| Crystal | Symmetry | Case | Method | Remark | Result | experiment |
|---|---|---|---|---|---|---|
| Ag<sub>2</sub>AuZn<sub>2</sub> | C2/m | 197Au Mössbauer resonance | DFT-r2SCAN | - | quadrupole splitting (Au) 0.36 mm/s; field gradient Vzz (Au) 3.28 ×10²¹ V/m²; field gradient's asymmetry (Au) 0.53 | - |
| chalcopyrite CuBSe2 | I-42d | interstitial B | r²SCAN with HSE06 band edges | further charges may be stable | unpaired electrons (charge +1) 0.00 | - |
| CsS<sub>3</sub> | P-1 | hole carriers | r²SCAN+SOC | - | Seebeck coefficient at 300 K (doping 1e+21 per cm³) 51 μV/K | - |
| SrMnOS | Cmc2<sub>1</sub> | - | r²SCAN+SOC | - | orbital moments (spins along [3 −2 0], Mn) 0.003 μB; orbital moments (spins along c, Mn) 0.004 μB | - |
| InP3 on Ga2AsP(001) | - | - | DFT-r2SCAN | - | interface energy 0.65 J/m² | - |
| Mg3AuGa | C2/m | - | DFT-r2SCAN | - | field gradient Vzz (Au) 9.14 ×10²¹ V/m²; field gradient's asymmetry (Au) 0.92; quadrupole coupling size (Au) 121 MHz; highest NQR line (Au) 68.4 MHz | - |
| Pd<sub>4</sub>AuAl | Cmmm | - | DFT-r2SCAN | - | field gradient Vzz (Au) -10.2 ×10²¹ V/m²; field gradient's asymmetry (Au) 0.07; quadrupole coupling size (Au) 135 MHz; highest NQR line (Au) 67.4 MHz | - |
| Ni<sub>2</sub>PtGe<sub>4</sub> | R-3m | - | DFT-r2SCAN | - | field gradient Vzz (Pt) -21.9 ×10²¹ V/m²; field gradient's asymmetry (Pt) 0.00 | - |
| OII-HfO<sub>2</sub> | - | carbon replacing oxygen, 4c (0.48, 0.25, 0.84) | r²SCAN with HSE06 band edges | - | unpaired electrons (charge 0) 0.00 | - |
| LaGdO<sub>2</sub>I<sub>2</sub> | P4mm | - | r²SCAN+SOC | - | orbital moments (spins along c, Gd) 0.019 μB; orbital moments (spins along a, Gd) 0.016 μB | - |
| Cu<sub>2</sub>CdGeSe<sub>4</sub> | Pmn2<sub>1</sub> | - | GW (G₀W₀@HSE06) | - | calculated band gap 1.2 eV | band gap 1.2 eV (wurtz-stannite, 300 K, direct) |
| BeSnAsP | I2<sub>1</sub>2<sub>1</sub>2<sub>1</sub> | - | DFT-r2SCAN | - | hole polaron mass 0.28 m_e | - |
| MgBeSe<sub>2</sub> | I-42d | manganese replacing magnesium, optimal growth conditions for forming the defect | r²SCAN with HSE06 band edges | - | formation energy with Fermi level in mid gap 0.01 eV | - |
| SrLa<sub>2</sub>MgIr | P4/mmm | - | DFT-r2SCAN | - | quadrupole coupling size (La) 43.6 MHz; highest NQR line (La) 9.24 MHz | - |
| Rb3Tl3HgF8 | R-3m | - | DFT-r2SCAN | - | field gradient Vzz (Hg) -1.22 ×10²¹ V/m²; field gradient's asymmetry (Hg) 0.00; quadrupole coupling size (Hg) 11.4 MHz; highest NQR line (Hg) 5.69 MHz | - |
| Y<sub>10</sub>Ge<sub>3</sub>Si<sub>3</sub> | P-62m | - | DFT-r2SCAN | - | electrons outside the atoms per formula unit 0.70 | - |
| TmMg2 | P63/mmc | - | DFT-r2SCAN | - | energy of formation -0.1 eV per atom | - |
| RhSnS | P21/c | S vacancy | DD-RSH-CAM | - | transition level above valence band (0/-2) 0.18 eV; transition level below conduction band (0/-2) 0.13 eV | - |
| Hf<sub>2</sub>Ti<sub>3</sub>Ir | P6<sub>3</sub>/mmc | - | DFT-r2SCAN | - | field gradient Vzz (Ir) 27.3 ×10²¹ V/m²; field gradient's asymmetry (Ir) 0.00; quadrupole coupling size (Ir) 538 MHz; highest NQR line (Ir) 269 MHz | - |
| YZr<sub>4</sub>O<sub>9</sub> | P1 | - | DFT-r2SCAN | - | rms displacement along one axis at 298 K (Y) 0.064 Å; rms displacement along one axis at 298 K (Zr) 0.062 Å; rms displacement along one axis at 298 K (O) 0.076 Å | - |
| Sr<sub>4</sub>CoIr<sub>3</sub>O<sub>12</sub> | P-1 | - | r²SCAN+U | - | elastic constant (C45) 1.2 GPa; elastic constant (C56) 3.8 GPa | - |
| Zr<sub>6</sub>TiRh<sub>5</sub> | Immm | - | r²SCAN+SOC | - | orbital moments (spins along c, Ti) -0.025 μB; orbital moments (spins along a, Ti) -0.026 μB | - |
| V3Zn4 | P63/m | - | DFT-r2SCAN | - | energy above hull 108 meV/atom | - |
| PbCrTcO6 | P312 | - | r²SCAN shifted to the HSE06 gap | - | direct absorption at 589 nm 21 per μm | - |
| amorphous Al2SiO5 | - | Cr on Si's site, mean over sites | DFT-HSE06 | this method failed its lab check; a learned potential made the glass; HSE06 spreads holes too much in silica; the carrier often lies away from the defect | transition level above valence band (+2/+1) 0.14 eV | - |
| LaFe | R-3m | - | r²SCAN+rVV10 | - | bulk over shear modulus 2.44; transverse sound speed 1.25 km/s; mean sound speed 1.40 km/s; Debye temperature 143 K | - |
| Ca<sub>3</sub>Mg<sub>2</sub>Cu<sub>2</sub>P<sub>4</sub> | P-3m1 | - | DFT-r2SCAN | - | hole polaron mass 0.35 m_e | - |
| YFeNiSi<sub>2</sub> | I-4m2 | - | DFT-r2SCAN | - | Curie Weiss temperature 44 K | - |
| Y2MnPd9 | P4/mmm | - | r²SCAN+SOC | - | magnetic anisotropy constant -0.053 MJ/m³; magnetic anisotropy energy -0.065 meV per magnetic atom | - |
| Y2Pt3AuSn4 | P-4m2 | - | DFT-r2SCAN | - | field gradient Vzz (Au) -6.55 ×10²¹ V/m²; field gradient's asymmetry (Au) 0.00; quadrupole coupling size (Au) 86.6 MHz; highest NQR line (Au) 43.3 MHz | - |
| SbTe3O8 | Ia-3 | - | DFT-r2SCAN | - | energy of formation -1.1 eV per atom | - |
| Co3Ir | Cmmm | - | DFT-r2SCAN | - | field gradient Vzz (Ir) -9.90 ×10²¹ V/m²; field gradient's asymmetry (Ir) 0.39; quadrupole coupling size (Ir) 195 MHz; highest NQR line (Ir) 100 MHz | - |